According to r²SCAN, Ba2Zr5N8 in Cm has a V/N of 16 Å^3/atom.